Simulation summary

* bare Mo(110), reaction C3H9Si* → CH3* + C2H6Si* at a full inhibitor layer of chlorotrimethylsilane (bound by SiMe3Cl → SiC3H9* + Cl*; 2.0 per nm²), 1.54 nm² cell: optB88-vdW//r2SCAN+rVV10 (remark: r2SCAN+rVV10 missed its lab check on layers' densities and losses; the products may lie far above their lowest places) ΔE_rxn (adsorbed products) 0.09 eV
* clean W(110), trimethylaluminium adsorbed on a full inhibitor layer of butanethiol (bound by BuSH → C4H9S* + ½ H2; 6.1 per nm²), less one molecule per cell,, A = 1.48 nm² per cell: transition-state theory on optB88-vdW//r2SCAN+rVV10 (remark: not checked against measurements; the reference layer relaxed to a lower form; with estimated vibrations) Arrhenius E_des for intact molecular desorption at 250 °C 0.43 eV, common logarithm of k_des in s⁻¹ for the molecularly adsorbed species leaving intact at 150 °C 10.7, common logarithm of k_des in s⁻¹ for the molecularly adsorbed species leaving intact at 250 °C 11.7, common logarithm of k_des in s⁻¹ for the molecularly adsorbed species leaving intact at 350 °C 12.4
* clean c-TaN(100), distorted, pentakis(dimethylamido)tantalum adsorbed on a full inhibitor layer of aniline (bound by aniline → C6H6N* + ½ H2; 3.9 per nm²), A = 1.54 nm² per cell: transition-state theory on optB88-vdW//r2SCAN+rVV10 (remark: not checked against measurements; its electronic state is in doubt; the ideal slab's distortion is peculiar to this cell; with estimated vibrations) common logarithm of k_des in s⁻¹ for the molecularly adsorbed species leaving intact at 150 °C 10.1, common logarithm of k_des in s⁻¹ for the molecularly adsorbed species leaving intact at 250 °C 11.9
* amorphous Al2O3 surface with 7.2 F atoms per nm², reaction [C5H15NSi]* + HfCl4 → [C5H15NSi]·HfCl4 at a full inhibitor layer of (dimethylamino)trimethylsilane (bound by SiMe3(NMe2) → SiMe3(NMe2)*; 0.9 per nm²), A = 1.11 nm² per cell: ωB97M-V//r2SCAN+rVV10 (remark: not checked against measurements; one patch of a glass that a learned potential made; the slab has a lower form) E_TS relative to the separated reactants 1.17 eV, activation barrier relative to the adsorbed state 2.71 eV, E(adsorbed products) − E(separated reactants) 0.18 eV, E(separated products) − E(separated reactants) 1.11 eV
* α-cristobalite SiO2(101) with 4.9 single silanols per nm², bis(cyclopentadienyl)ruthenium adsorbed, 1.63 nm² cell, gas at 10 Pa: transition-state theory on r2SCAN+rVV10 (remark: not checked against measurements) base-10 logarithm of the equilibrium fractional coverage of the intact adsorbate at 250 °C, without reactions -5.5
* amorphous Si3N4 surface with 4.3 NH2 nm⁻² and 4.3 NH nm⁻², reaction N-H* + Ru(EtCp)2 → N-Ru(EtCp)* + EtCpH (Ru(EtCp)2 = bis(ethylcyclopentadienyl)ruthenium) at a full inhibitor layer of (3-aminopropyl)triethoxysilane (bound by APTES → SiC9H22NO3* + H*; 1.7 per nm²), A = 1.16 nm² per cell: optB88-vdW//r2SCAN+rVV10 (remark: not checked against measurements; an unconfirmed saddle; its edge-sharing tetrahedra may be unusually reactive; one patch of a glass that a learned potential made; the reference layer relaxed to a lower form; the slab has a lower form) E_TS relative to the separated reactants 1.58 eV, activation barrier relative to the adsorbed state 2.76 eV, ΔE_TS = E_TS(with inhibitor) − E_TS(without inhibitor), best site on each surface 0.28 eV
* TiN(111) with a full monolayer of O at the next-layer N lattice sites and 1/3 ML H bonded to O, reaction O-H* + Ru(cymene)(chd) → O-Ru(cymene)(chd·H)* (Ru(cymene)(chd) = (1,3-cyclohexadiene)(p-cymene)ruthenium), at a gas pressure of 10 Pa, in a 0.93 nm² simulation cell: transition-state theory on optB88-vdW//r2SCAN+rVV10 (remark: r2SCAN+rVV10 missed its lab check on sticking probabilities; a higher saddle may lie on the way; crowded by its periodic images) Arrhenius activation energy of the reaction from the adsorbed state at 250 °C 1.03 eV, log10[k(250 °C)/s⁻¹] for the adsorbed precursor state reacting 3.1, log10 of the backward rate constant (s⁻¹) at 250 °C 7.9, log10 of the forward turnover frequency in s⁻¹ at 250 °C, neglecting the reverse reaction 2.3
* 2×1 reconstruction of Si(100) with one OH and one H coadsorbed on each dimer and OH at the same end of every dimer in a row, reaction O-[C3H9Si]* + MoO2Cl2 → O-MoOCl2(O[C3H9Si])* at a full inhibitor layer of (dimethylamino)trimethylsilane (bound by SiMe3(NMe2) + H* → SiC3H9* + C2H7N; 3.4 per nm²), A = 1.18 nm² per cell: rev-vdW-DF2//r2SCAN+rVV10 (remark: not checked against measurements; an electron may have moved between the precursor and the surface) E_TS relative to the separated reactants 2.15 eV, activation barrier relative to the adsorbed state 2.43 eV